| formula | space group | case | theory | remark | result |
|---|---|---|---|---|---|
| monoclinic InGa3N3As | Cm | carbon at the nitrogen position (next to 3 Ga and 1 In), 1 of 12 replaced | PBEsol | - | average DOS within approximately ±0.4 eV of the Fermi level 0.096 states/eV per atom |
| rhombohedral Sc8P3Te3S | R-3m | neutral missing scandium atom (5-fold site), 30-atom supercell | SCAN+rVV10 | - | average DOS within approximately ±0.4 eV of the Fermi level 0.502 states/eV per atom |
| Ta3TiSi4 | Cmc21 | - | HSE06 | - | average volume per atom 15.0 Å³ per atom |
| AlB2-type vanadium diboride | - | lanthanum at the vanadium position, 1 of 8 replaced | PBEsol | - | average DOS within approximately ±0.4 eV of the Fermi level 0.453 states/eV per atom |
| orthorhombic Na2CoS2 | Ibam | arsenic at the sulfur position, 1 of 12 replaced | r2SCAN | doubtful | ΔE_sub 2.11 eV |
| tetragonal Ge4SiC | I-4m2 | gallium at the germanium position (next to 2 C and 2 Ge), 1 of 20 replaced | PET-OMAD-S (machine-learned potential) | - | ΔE_sub -0.25 eV |
| tetragonal TiIrO4 | I41md | - | PBEsol | - | average volume per atom 10.5 Å³ per atom |
| tetragonal SrAg2Zn2 | P4/nmm | - | HISS | - | computed bandgap energy 0.00 eV |
| CaPdBi | - | (110) film, with a thickness of about 7 Å | WC | - | workfunction 3.59 eV |
| cubic ScNi2Sb | Fm-3m | silicon at the antimony position, 1 of 8 replaced | PBEsol | - | a-axis lattice constant 6.139 angstrom; average bond length at the dopant site (8 nearest neighbors) 2.452 angstrom; lattice volume change on a per-atom basis -1.529 % |
| monoclinic Sr2Ga2Al | C2/m | - | r2SCAN | - | a-axis lattice constant 11.56 angstrom; unit-cell edge length b 4.619 angstrom; cell parameter along the c axis 11.48 angstrom |
| trigonal FeCoSi | P-3m1 | - | r2SCAN | - | magnetic moment 1.00 Bohr magnetons per atom |
| monoclinic Nb3WV2C6 | Pm | neutral missing carbon atom (site 6 of 6), supercell size: 24 atoms, reference: pure elements | r2SCAN | - | formation energy E_f 0.24 eV |
| rhombohedral RbAlC2O6 | R-3 | neutral missing aluminum atom, 40-atom supercell | HSE06 | - | computed largest energy gap near the Fermi level 5.253 eV; computed electronic gap between occupied and empty levels 0.000 eV; total magnetic moment per cell 3 Bohr magnetons; largest atomic spin magnetic moment 0.248 Bohr magnetons |
| MoRhCo2 | P3m1 | (11-20) surface, 4.0 Å film | r2SCAN+rVV10 | - | average DOS within approximately ±0.2 eV of the Fermi level 0.818 states/eV per atom; spin polarization ratio near the Fermi energy -28.78 %; largest atomic spin magnetic moment 2.191 Bohr magnetons |
| orthorhombic Nb2WReSe8 | Pmm2 | - | r2SCAN | - | average DOS within approximately ±0.4 eV of the Fermi level 0.372 states/eV per atom; spin polarization ratio near the Fermi energy -23.98 %; largest atomic spin magnetic moment 0.470 Bohr magnetons |